{"formula": "rutile MgF2", "case": "Mn-on-Mg substitution (Mn_Mg)", "xc": "DD-RSH-CAM", "distance from the Mn atom to its nearest neighbour, F (charge 0) [Å]": 2.08, "displacement of the Mn atom from the lattice site (charge 0) [Å]": 0.00, "distance from the Mn atom to its nearest neighbour, F (charge -1) [Å]": 2.20, "displacement of the Mn atom from the lattice site (charge -1) [Å]": 0.00}